Within DD-RSH-CAM, the Mn_i defect in ferroelectric orthorhombic HfO2 (remark: this charge state isn't settled) is found to have a d_min(Mn–O), q = +5 of 1.83 Å, a d_min(Mn–O), q = +4 of 1.83 Å, a d_min(Mn–O), q = +3 of 1.83 Å, a d_min(Mn–O), q = +2 of 1.95 Å, a d_min(Mn–O), q = +1 of 1.95 Å and a d_min(Mn–O), q = 0 of 1.94 Å.
Within HSE, the Mn_Nb defect in ferroelectric LiNbO3 (R3c) (remark: this charge state isn't settled) is found to have a d_min(Mn–O), q = -4 of 2.06 Å and a displacement of Mn from the lattice site in charge state -4 of 0.05 Å.
The Mn_Si defect in zircon-type HfSiO4 was studied in DD-RSH-CAM, where its d_min(Mn–O), q = +3 equals 1.62 Å, its displacement of Mn from the lattice site in charge state +3 equals 0.16 Å, its d_min(Mn–O), q = +1 equals 1.65 Å, its displacement of Mn from the lattice site in charge state +1 equals 0.00 Å, its d_min(Mn–O), q = 0 equals 1.72 Å and its displacement of Mn from the lattice site in charge state 0 equals 0.00 Å.
The Mn_i defect in Pb2ZrTiO6 (R3m) was studied in DD-RSH-CAM (remark: this charge state isn't settled), where its d_min(Mn–O), q = +7 equals 1.85 Å, its d_min(Mn–O), q = +3 equals 1.87 Å, its d_min(Mn–O), q = +2 equals 2.05 Å, its d_min(Mn–O), q = +1 equals 2.05 Å and its d_min(Mn–O), q = -1 equals 2.07 Å.